DFT results

With DFT (r2SCAN), we obtain for AgC2N5 in P21/c a hole mass (at 13° from a) of 3.4 m_e, a hole mass (along b) of 10 m_e and a hole mass (at 13° from the normal to the ab plane) of 23 m_e.

Calculations on K<sub>2</sub>O<sub>6</sub>SnTl<sub>2</sub> in C2/m, monoclinic with r2SCAN + SOC yield a valence spin splitting of 0.00 meV, a valence spin splitting coefficient α of 0.00 eV Å, a conduction spin splitting of 0.00 meV and a conduction spin splitting coefficient α of 0.00 eV Å.

With DFT (r2SCAN), we obtain for Ge<sub>2</sub>NiSc<sub>6</sub> in P-62m, hexagonal a site moments (Ni) of 0.18 μB and a site moments (Ge) of -0.05 μB.

With DFT (r2SCAN), we obtain for As<sub>4</sub>Ba<sub>2</sub>Cu<sub>3</sub>Mg in P-4m2, tetragonal an electrons per atom (filled shells, As 4p) of 4.4 and a band centre from the Fermi level (filled shells, As 4p) of -2.90 eV.